Q: What does PET-OMAD-S (machine-learned potential) give for AuZn2 (space group #225)?
A: The volume is 17.9 Å³ per atom.

Q: What does PET-OMAD-S (machine-learned potential) give for AlIn2N3 (space group #164)?
A: The volume is 11.1 Å³ per atom.